compound; system; functional; remark; length of the shortest zinc–oxygen bond [angstrom]; maximum Zn–O bond length [angstrom]; distance from surface Zn to the bonded O atom of the adsorbate [angstrom]
hydroxyl-covered wurtzite-type ZnO(0001) bearing 5.6 bridge-bonded OH groups per square nanometer; "surface Zn atom (bonded to 3 O, and to O of the adsorbate; 1.4 Å below the adsorbate-free surface's top heavy atom) beside the adsorbed product of the step OH* + EtOH → OEt* + H2O, coverage 0.92 per nm²"; r2SCAN+rVV10; "the slab has an unscreened polarization field; the product may have lower forms"; 1.94; 1.95; 2.09